Simulation summary

[HSE06] Cs2Br5Cl12 [C2/m]: theoretical band gap E_g = 0.68 eV
[r²SCAN] SrLaSi4 [I-4m2] (remark: metallic, and in good metals electrons carry most of the heat): electronic contribution to the thermal conductivity at 300 K (Wiedemann–Franz law) = 26 W/mK, Pugh's ratio B/G = 1.47, longitudinal wave velocity = 5.65 km s⁻¹, transverse speed of sound = 3.37 km s⁻¹, Debye sound velocity v_D = 3.73 km s⁻¹, T_D = 394 K, κ_ph,min = 0.87 W/mK
[r²SCAN] BaCuO2 [P63/mmc]: atomic volume = 21.9 Å3/atom
[r²SCAN+U] La3PuO4Cl4 [Pmm2]: μ_Pu = 4.41 Bohr magnetons
[r²SCAN] NaZr2F8 [C2/m]: main component V_zz of the EFG tensor at Na = 0.35 ×10²¹ V/m², (V_xx − V_yy)/V_zz at the Na site = 0.87, modulus of the sodium nuclear quadrupole coupling e²Qq/h = 0.874 MHz, position of the highest-frequency peak in the sodium NQR spectrum = 0.490 MHz, main component V_zz of the EFG tensor at Zr = 1.94 ×10²¹ V/m², (V_xx − V_yy)/V_zz at the Zr site = 0.80
[r²SCAN] ZrNb2Si [Cmcm]: volume-normalised absorption cross-section of a small spherical particle in water over 400–700 nm = 13 μm²/μm³, volume-normalised absorption cross-section of a small spherical particle in water over 700–1350 nm = 4.4 μm²/μm³
[r²SCAN] TiNb2Sn [P4/mmm]: shortest Nb–Nb distance = 2.83 Å, Ti–Sn nearest-neighbor distance = 2.83 Å
[r²SCAN] Y6AsP2Se3 [C2/m]: volume-normalised absorption cross-section of a small spherical particle in water over 400–700 nm = 9.0 μm²/μm³, volume-normalised absorption cross-section of a small spherical particle in water over 700–1350 nm = 25 μm²/μm³